First-principles data

At the HSE06 on r2SCAN geometries level, a Ga atom (bonded to 4 O; 2.60 Å from the defect) at an O vacancy holding one H (charge +1; as H on metal; the missing O was bonded to 1 In, 1 Ga and 1 Zn; nearest metals Zn at 1.9 Å, Ga at 2.0 Å, In at 2.2 Å, Ga at 2.6 Å and Ga at 2.9 Å) in amorphous InGaZnO4 (remark: such values missed their lab check; a learned potential made the glass; the sign means little, as η is near 1) shows a ⁷¹Ga QCC (C_Q) of -15.7 MHz.